4H-silicon carbide, point defect Ga_Si, 4H polytype, Si(h) site, q = -1, no phonon-carrier scattering, defect concentration 1×10²⁰ cm⁻³, directionally averaged by PBEsol (partly with r2SCAN force constants) + T-matrix and Boltzmann transport (remark: the same calculation in r2SCAN missed its lab check on dopants that give free carriers; the defect's scattering is probably a little low; from a small supercell, whose images affect the defect strongly) -> lattice thermal conductivity at 300 K with defect scattering from force-constant changes only 368 W/m-K